Calculated properties

crystal	symmetry	theory	remark	E_f [eV/atom]
Ga5AlN2Sb4	P3m1	r2SCAN meta-GGA	-	0.11
SnCuSb	P3m1	RPA@r2SCAN	doubtful: it includes the strain energy of another functional's geometry	0.10
Cd5STe4	R3m	GGA-PBEsol	-	-0.40
Sn2GeSiO6	R3	vdW-DF-cx	doubtful: it includes the strain energy of another functional's geometry	-1.87
BiBaO2I	Cmcm	DFT-LDA	doubtful: it includes the strain energy of another functional's geometry	-2.13
SiF3	Fm-3m	SCAN+rVV10	-	-2.74
Ge4Sn	R3m	GGA-PBEsol	-	0.04
Pb3Si5	Pmm2	optB88-vdW	-	0.34